DFT results

According to LAK, a Ge-on-Al substitution (GeAl) (site 4 of 4) in InAl₂P₃ (P3m1) (1 out of 16) (remark: doubtful: the moment doesn't fit the electron count, so bands are partly filled on this k-mesh) has a total magnetization of the cell of 0.556 μB and a maximum local spin moment of 0.111 μB.

According to SCAN+rVV10, a Bi-on-Cu substitution (BiCu) in a sheet of Cu₂CrSe₄ (1 out of 8) has a total magnetization of the cell of 2 μB and a maximum local spin moment of 1.783 μB.

According to r²SCAN, a Ta-on-Nb substitution (Ta_Nb) in VNbO₄ (Pmma) (1 out of 4) has a total magnetization of the cell of 8 μB and a maximum local spin moment of 1.421 μB.

At the r²SCAN level, a neutral Rh interstitial in HgRhF6 (R-3) (32-atom cell) shows a total magnetization of the cell of 1 μB and a maximum local spin moment of 0.212 μB.

According to AK13, the neutral Ac vacancy (VAc) in Na₂AcYSe₄ (P2/m) (simulation box of 32 atoms) has a total magnetization of the cell of 3 μB and a maximum local spin moment of 0.350 μB.

According to PBEsol, a neutral N vacancy (next to 1 Cr, 4 Nb and 1 Ti) in Cr2Ti2NbN5 (I4mm) (50-atom cell) (remark: not the ground state; doubtful) has a total magnetization of the cell of 21.76 μB.

At the LDA level, a Cl-on-S substitution (ClS) (3-fold site) in AgPbAsS₃ (P2₁/c) (1 out of 12) (remark: doubtful) shows a total magnetization of the cell of 0.498 μB and a maximum local spin moment of 0.106 μB.

According to PBEsol, neutral Li at an interstitial site (Liᵢ) in Zr₃GeO₈ (I4̄2m) (simulation box of 24 atoms) (remark: doubtful: the moment doesn't fit the electron count, so bands are partly filled on this k-mesh) has a total magnetization of the cell of 0.827 μB and a maximum local spin moment of 0.088 μB.

According to r2SCAN+rVV10, In substituting for Sn (site 1 of 2) in CdSnO2 (P21/m) (1 in 8) has a total magnetization of the cell of 1 μB and a maximum local spin moment of 0.069 μB.

According to MN15, V substituting for Pt in PtN2 (Pa-3) (1 in 8) (remark: doubtful) has a total magnetization of the cell of 1 μB.

At the PBEsol level, an Al-on-Co substitution (AlCo) in Fe₆CoPt (Pmmm) (1 out of 4) (remark: doubtful) shows a total magnetization of the cell of 69.34 μB.

According to PBEsol, a Cd-on-Nb substitution (CdNb) in monoclinic AlNbO₄ (1 out of 6) has a total magnetization of the cell of 1 μB and a maximum local spin moment of 0.915 μB.